First-principles data

When the (11-20) surface of Hf3N [P6322] (11.0 Å film) is calculated with HSE06, the calculated energy band gap is 0.0 eV.